First-principles data

DFT-HSE06 run on Bi₂SSeTe (space group P2₁/m) (remark: doubtful: it includes the strain energy of another functional's geometry) finished: relative energy taking the R3m atomic ordering with 100% unlike-species pairs as zero = -1.280 meV atom⁻¹
DFT-HSE06 run on SnSb2Te4, sheet, +1.6% biaxial strain in its plane (remark: doubtful: the step to a band edge, which was taken from another method's bands, may not hold here) finished: calculated bandgap = 0.79 eV
DFT-PBEsol run on PtNi3Al4 (space group Pm), +2% uniaxial strain along [010] finished: average volume per atom = 12.8 Å3/atom
DFT-PBEsol run on TaNbB₂ (space group Cc) finished: N(E) within ~0.4 eV of EF = 0.219 states/eV per atom, total-energy difference E − E(ordered Amm2) = 0.717 meV atom⁻¹
DFT-PBEsol run on HfTaNb₄N₆ (space group Pm), -1.2% uniaxial strain along [010] (remark: doubtful: it relaxed to a cell whose proportions differ from the given one's by over 8%) finished: average volume per atom = 10.5 Å3/atom
DFT-r2SCAN run on Na4CuPdF8 (space group P-1), +1.2% biaxial strain in the (001) plane finished: cell parameter a = 3.329 Å, unit cell dimension b = 5.812 Å, c = 9.198 Å, theoretical density = 3.876 g/cm3, average distance from each atom to its closest neighbor = 2.038 Å, shortest F–X distance (X in the first shell) = 1.891 Å
DFT-PBE run on GaBP₂ (space group P4̄m2), -3% biaxial strain in the (001) plane finished: strain energy per atom = 21.18 meV atom⁻¹, avg. in-plane stress (+ = tension) = -7.174 GPa
DFT-PBEsol run on Ni₅Al₃ (space group Cmmm), -3% biaxial strain in the (001) plane, other dimensions held (remark: doubtful) finished: strain energy per atom = 29.54 meV atom⁻¹
r2SCAN+rVV10 run on CaH₂ (space group Fm3̄m) finished: calculated lowest direct band-gap energy E_dir = 3.433 eV
MS2 run on NbMo (space group Pm3̄m) finished: average volume per atom = 16.7 Å3/atom
r2SCAN+D3(BJ) run on SiBr₄ (space group P2₁/c), +1.5% uniaxial strain along [001], other dimensions held finished: average distance from each atom to its closest neighbor = 2.194 Å, shortest Si–X distance (X in the first shell) = 2.193 Å, maximum distance from Si to its first-shell neighbors = 2.196 Å
MACE-MPA-0 (machine-learned potential) run on MoMnB₂ (space group I4₁md) finished: average volume per atom = 9.4 Å3/atom
DFT-PBE run on SnSi₇ (space group P4̄3m), +1% biaxial strain in the (001) plane, other dimensions held (remark: without LO-TO splitting) finished: highest-frequency Γ mode without LO–TO splitting = 461 1/cm
DFT-PBE run on Fe₁₄CoNi (space group Cmmm), -1.5% biaxial strain in the (001) plane finished: maximum distance from Co to its first-shell neighbors = 2.455 Å, strain perpendicular to the (001) plane = 1.047 %
DFT-r2SCAN run on Na₂KScF₆ (space group Fm3̄m) finished: average volume per atom = 17.4 Å3/atom
r2SCAN+rVV10 run on SnSiO₄ (space group I4₁md), +1.2% biaxial strain in the (001) plane finished: me* = 0.30 m₀